DFT results

Q: What does DFT-r2SCAN give for Bi3CuO6 [P2/m]?
A: The 2p orbital population per O atom (occupied states) is 5.0 and the centre of gravity of the occupied O 2p states with respect to the top of the valence band is -2.79 eV.

Task: estimate the DFT-r2SCAN result for Ti6Ir7Ga16 [Fm-3m, No. 225].
Answer: intraband plasma frequency 2.27 eV, r.m.s. Fermi speed 2.78 ×10⁵ m/s and ρ·λ 28.6 ×10⁻¹⁶ Ω m²

Task: estimate the DFT-r2SCAN result for Zr3Tc2Au [P4/mmm, No. 123].
Answer: unscreened plasma energy of the conduction electrons 4.67 eV, minimum unscreened plasma energy over polarizations 4.47 eV, energy of the lowest plasmon mode 12.16 eV, solar-weighted absorptance of an optically thick sample 44 %, luminous transmittance of a 10 nm thick film 19 % and energy width ΔE of the hyperbolic window 0.00 eV

Task: estimate the DFT-r2SCAN result for Y3TaO7 [C2221].
Answer: mh* along a 1.1 m_e, b-axis hole mass mh,b 3.1 m_e and hole effective mass along [001] 3.2 m_e

Q: What does DFT-r2SCAN give for Ca2Pd2Si [Immm, No. 71]?
A: The volume per atom is 20.7 Å³ per atom.

Task: estimate the DFT-r2SCAN result for Ta8NbMo2 [C2/m].
Answer: volume per atom 17.5 Å³ per atom

Task: estimate the DFT-r2SCAN result for Ca3Mg2Ni13 [R-3m, No. 166].
Answer: 3d orbital population per Ni atom (occupied states) 8.9 and occupied Ni 3d band center relative to the Fermi level -1.82 eV

Q: What does DFT-r2SCAN give for Ca5ScZn6 [Cmmm]?
A: The energy width ΔE of the hyperbolic window is 0.00 eV and the average interband ε₂ between 800 and 2500 nm is 24.

Q: What does DFT-r2SCAN give for Mo2Ga4Al3 [C2/m, No. 12]?
A: The enthalpy of formation is -0.17 eV atom⁻¹.

Task: estimate the r2SCAN+rVV10 result for iodosyl sulfate [C2/c, No. 15].
Answer: Pugh ratio (K/G) 2.11, longitudinal wave velocity 3.76 km s⁻¹, transverse speed of sound 2.03 km s⁻¹, Debye sound velocity vD 2.26 km s⁻¹, Debye temp. 268 K and κ_min 0.69 W/mK

Q: What does r2SCAN+rVV10 give for TlPb2BrCl4 [C2/m]?
A: The volume per atom is 28.6 Å³ per atom.

Task: estimate the r2SCAN shifted to the HSE06 gap result for hilgenstockite (tetracalcium phosphate).
Answer: absorption threshold for vertical transitions at α = 1 μm⁻¹ 6.57 eV, calculated absorption onset relative to the band gap 0.38 eV, absorption threshold for vertical transitions at α = 10 μm⁻¹ 7.73 eV, 589 nm absorption coefficient due to k-conserving transitions 0.00 per μm and ideal PCE at 0.5 μm absorber thickness (direct transitions only) 0.0 %

Q: What does DFT-r2SCAN give for Ni4Cu3Si [I4/mmm]?
A: The volume-normalised absorption cross-section of a small spherical particle in water over 400–700 nm is 21 μm²/μm³ and the volume-normalised absorption cross-section of a small spherical particle in water over 700–1350 nm is 4.4 μm²/μm³.

Task: estimate the DFT-r2SCAN result for AgPSe [Pnma, No. 62].
Answer: rigidity modulus 13.4 GPa, tensile modulus 37.0 GPa, lateral contraction ratio ν 0.38, ρ_calc 5.29 g/cm3, bulk modulus of elasticity 51.6 GPa and universal anisotropy index (5G_V/GR + KV/KR − 6) 3.7

Task: estimate the DFT-r2SCAN result for PdPt2Ga2 [R-3m, No. 166].
Answer: DOS at the Fermi level (SOC included) 0.21 per eV per atom

Q: What does DFT-r2SCAN give for Ca2Rh3As4 [Fmmm, No. 69]?
A: The abs(CQ) for As is 120 MHz and the frequency of the uppermost As NQR line is 60.0 MHz.